compound, case, theory, remark, lowest of the three Br vibrational frequencies with host atoms fixed [cm-1], middle of the three Br normal-mode frequencies in a rigid host [cm-1], highest of the three local vibrational mode (LVM) frequencies of Br in the frozen host [cm-1]
one bromine atom introduced into the amorphous TaN structure, "in one cell, at the most stable site, with nearby atoms Ta 2.63, Ta 2.70, Ta 2.70, N 2.72, N 2.76, N 2.95, N 2.99, Ta 3.12 Å away", r²SCAN, "a most stable site has a host atom moved to another place, and a lower one may have been missed; a learned potential made the glass", 136, 163, 218